yttrium vanadium oxide YVO4 (P4/nbm) by DFT-HSE06 (remark: doubtful: it includes the strain energy of another functional's geometry) → formation energy -3.10 eV/atom
Nb-Mn-Ru-Ir compound NbMnRuIr (F-43m) by DFT-HSE06 → formation energy -0.59 eV/atom
magnesium cadmium oxide MgCdO2 (I-42d) by DFT-HSE06 (remark: doubtful: it includes the strain energy of another functional's geometry) → formation energy -1.88 eV/atom
KIn2Cu3P2 (R-3m) by DFT-r2SCAN → formation energy -0.09 eV/atom
copper indium antimonide CuInSb (P3m1) by DFT-r2SCAN → formation energy 0.09 eV/atom
Rh-Ni-Au compound Rh4NiAu (P4/mmm) by MACE-MPA-0 (machine-learned potential) → formation energy 0.10 eV/atom
Fe-Ga-Sn compound Fe3GaSn2 (P6/mmm) by DFT-r2SCAN → formation energy 0.00 eV/atom
Ni-Cu-Al compound NiCu3Al2 (Cmmm) by optB88-vdW → formation energy -0.26 eV/atom